With PBEsol, we obtain for Ni3Ga2Al in No. 164 a ρλ figure of merit for c-axis transport of 7.471 10⁻¹⁶ Ω m².
With MACE-MPA-0 (machine-learned potential), we obtain for TiMnCoSn in F-43m an E_form of -0.2 eV/atom.
With vdW-DF3-opt2, we obtain for RbTlHfF6 in No. 149 (remark: without LO-TO splitting) a highest Γ-point phonon frequency of 563 cm⁻¹.
With r2SCAN, we obtain for Zr2AgSi in P4/mmm an E_form of -0.3 eV/atom.
With HSE12s, we obtain for Y2VIr3 in No. 166 a computed energy band gap of 0.0 eV.
Calculations on LuHOSe in No. 11 with HSE06+BSE yield a real part of the complex refractive index at 589 nm with excitonic effects of 2.479.
In the lab, HfB (phase not stated) shows a formation enthalpy of -47 kcal/mol (298 K). Calculations on HfB (hafnium monoboride) in No. 63 with RPA@r2SCAN yield an E_form of -0.7 eV/atom.
Calculations on Rb3YCl6 in No. 148 with SevenNet-0 (machine-learned potential) yield an E_form of -2.2 eV/atom.